PBEsol gives Pt$_{5}$Ni$_{7}$ intermetallic (No. 12) a lowest optical phonon at the zone centre (negative if imaginary) of 77.39 cm⁻¹. r²SCAN+SOC gives Sc8In2AlGa (Imm2) (remark: doubtful: it includes the strain energy of another functional's geometry) a formation energy of -0.5 eV/atom. r2SCAN predicts that a neutral C interstitial ($\mathrm{C_{i}}$) in Ni$_{4}$Ag$_{3}$In$_{3}$ intermetallic (No. 164) (supercell size: 30 atoms, reference: pure elements) has a formation energy of 0.5 eV. HSE06 gives a (010) film of InBi (about 8 Å thick (on the ordered crystal's own axes)) a computed band gap of 0.0 eV.